Simulation summary

| Formula | Symmetry | Case | Method | Average Mössbauer isomer shift (IS) referenced to ruthenium metal [mm/s] |
|---|---|---|---|---|
| SrRuO3 | Cm | 99Ru Mössbauer spectrum | r2SCAN | -0.24 |
| InNb5Ru6 | P2/m, #10 | ruthenium-99 Mössbauer spectra | r2SCAN | -0.09 |
| BiRu2O7 | I212121 | 99Ru Mössbauer spectrum | r2SCAN | 0.03 |
| TaV2Ru3 | P4/mmm | 99Ru Mössbauer spectrum | r2SCAN | 0.08 |
| GaMn5Ru6 | Cmmm, #65 | ruthenium-99 Mössbauer spectra | r2SCAN | -0.18 |
| Bi3CmRu4O14 | R-3m, #166 | ruthenium-99 Mössbauer spectra | r2SCAN | -0.31 |
| B2Ru5SiW2 | P4/mbm, #127 | ruthenium-99 Mössbauer spectra | r2SCAN | -0.20 |
| NiRu5Y6 | Immm, #71 | ruthenium-99 Mössbauer spectra | r2SCAN | -0.17 |
| Ru6Si5Ti | Cmmm, #65 | ruthenium-99 Mössbauer spectra | r2SCAN | -0.41 |
| ZrTi5Ru6 | Immm | 99Ru Mössbauer spectrum | r2SCAN | 0.01 |
| U4Ru7Ge6 | Im-3m | 99Ru Mössbauer spectrum | r2SCAN | -0.26 |
| B2GeRu5Sc2 | P4/mbm, #127 | ruthenium-99 Mössbauer spectra | r2SCAN | -0.27 |
| B2Hf3Ru5 | P4/mbm, #127 | ruthenium-99 Mössbauer spectra | r2SCAN | -0.17 |
| LaRuZn | P-62m, #189 | ruthenium-99 Mössbauer spectra | r2SCAN | -0.13 |
| Mo2Ru5W | Fmm2, #42 | ruthenium-99 Mössbauer spectra | r2SCAN | 0.05 |
| B2NiRu5Ta2 | P4/mbm, #127 | ruthenium-99 Mössbauer spectra | r2SCAN | -0.13 |
| Ru5Si4Zn | P4/mmm, #123 | ruthenium-99 Mössbauer spectra | r2SCAN | -0.45 |
| P7Ru12Sc2 | P-6, #174 | ruthenium-99 Mössbauer spectra | r2SCAN | -0.41 |
| Ru3Ta | P-6m2, #187 | ruthenium-99 Mössbauer spectra | r2SCAN | 0.01 |
| Mn8MoRu3 | P3m1, #156 | ruthenium-99 Mössbauer spectra | r2SCAN | -0.18 |
| As4Ru6Sc | P-6m2, #187 | ruthenium-99 Mössbauer spectra | r2SCAN | -0.56 |
| Al2B2Ru3 | Cmmm, #65 | ruthenium-99 Mössbauer spectra | r2SCAN | -0.48 |
| Sc2Ru12Si7 | P-6 | 99Ru Mössbauer spectrum | r2SCAN | -0.26 |
| CoRu4Al5 | P4/mmm | 99Ru Mössbauer spectrum | r2SCAN | -0.37 |
| La3P4Ru4 | Immm, #71 | ruthenium-99 Mössbauer spectra | r2SCAN | -0.32 |
| Ru12Si7Y2 | P-6, #174 | ruthenium-99 Mössbauer spectra | r2SCAN | -0.27 |
| NiRu5Ta6 | Immm, #71 | ruthenium-99 Mössbauer spectra | r2SCAN | 0.07 |
| Ga2Hf2Ru3 | C2/m, #12 | ruthenium-99 Mössbauer spectra | r2SCAN | -0.32 |
| Ga2MoRu3 | P4/mmm, #123 | ruthenium-99 Mössbauer spectra | r2SCAN | -0.38 |
| Ru6ZnP4 | P-6m2 | 99Ru Mössbauer spectrum | r2SCAN | -0.45 |
| FeRu3V | P-1, #2 | ruthenium-99 Mössbauer spectra | r2SCAN | 0.08 |
| Ru2Ta2Zr | Cmcm, #63 | ruthenium-99 Mössbauer spectra | r2SCAN | -0.02 |